Calculated properties

ωB97X-D3(BJ) gives the transition state of the gas-phase protolysis Cu(dmap)2 + N2H4 → Cu(NH2NH)(dmap) + Hdmap (doublet path; Hdmap: 1-dimethylamino-2-propanol, dmap: 1-dimethylamino-2-propoxide) a Cu-N distance (breaking bond) of 2.07 Å, a Cu-N Mayer bond order (breaking bond) of 0.57, a H-N distance (breaking bond) of 1.22 Å, a H-N Mayer bond order (breaking bond) of 0.56, a Cu-N distance (forming bond) of 2.03 Å and a Cu-N Mayer bond order (forming bond) of 0.60.